HfCa2O4 (I4/mmm, no. 139) | DD-RSH-CAM | theoretical E_g: 6.3 eV
Al3RhZn2 (R-3m, no. 166), under an applied pressure of 10 GPa | PET-OMat-S (machine-learned potential) | polycrystalline shear modulus in the Voigt-Reuss-Hill approximation: 47.43 GPa | Hill-averaged Young's modulus: 128.0 GPa | elastic constant C11: 183.8 GPa | elastic constant C12: 94.19 GPa | elastic constant C13: 118.8 GPa | elastic constant C33: 287.7 GPa
Bi2Ag3KRb2 (R-3m, no. 166) | MACE-MPA-0 (machine-learned potential) | polycrystalline shear modulus in the Voigt-Reuss-Hill approximation: 5.85 GPa | Hill-averaged Young's modulus: 15.91 GPa | elastic constant C11: 31.40 GPa | elastic constant C12: 11.22 GPa | elastic constant C13: 12.49 GPa | elastic constant C33: 35.39 GPa
Pt7Hf (Fm-3m, no. 225) | PET-OMAD-S (machine-learned potential) | bulk modulus B_0: 251 GPa
InNiPd2 (P4/mmm, no. 123) | PBEsol+DMFT | highest long-lived on-site d-electron moment in the paramagnetic (PM) phase: 0.731 Bohr magnetons | instantaneous d-shell moment (maximum over sites): 1.046 Bohr magnetons | quasiparticle mass renormalization: 5.092
WPO4F (C2/c) | GGA-PBEsol | E_form: -2.0 eV/atom
WZnPb2O6 (Fm-3m, no. 225) | PET-OMAD-S (machine-learned potential) | atomic volume: 13 Å³/atom
Co5Zr4Mg (P4/mmm, no. 123) | GGA-PBEsol (remark: doubtful) | density of states N(E) averaged over approximately E_F ± 0.2 eV: 0.831 states/eV per atom | largest atomic spin magnetic moment: 0.884 Bohr magnetons
Ru7Fe (Fm-3m, no. 225) | r²SCAN | magnetic moment: 0.3 μB per atom
Pd4CoFe5 (Cmmm, no. 65) | EAM (force field) | atomic volume: 13 Å³/atom
InGaO3 (P61), -1% uniaxial strain along [0001] | HSE | theoretical smallest direct gap: 3.661 eV | E(ε) − E(0): 0.418 meV/atom | σ_uniaxial (tensile > 0): -0.790 GPa [lab value: unstrained InGaO3 (β-Ga2O3 type, C2/m): band gap = 3.3 eV (approximate)]
Rb2K2CdBi2 (R-3m), -1% biaxial strain in the (10-10) plane | GGA-PBEsol (remark: doubtful) | hole conductivity effective mass (directional harmonic mean): 1.134 m₀
In5B2P5As2 (Imm2) | HSE | theoretical smallest direct gap: 0.533 eV
InAgIrMg (P42/mmc, no. 131) | r²SCAN | density of states N(E) averaged over approximately E_F ± 0.4 eV: 0.362 states/eV per atom
In4Ga2Se5S (P3m1), at 4 GPa | HSE06+D3 | atomic volume: 25 Å³/atom
Mo3TiS2Se6 (P3m1, no. 156) | GFN1-xTB (tight binding) (remark: doubtful: it relaxed to a cell whose proportions differ from the given one's by over 8%) | atomic volume: 19 Å³/atom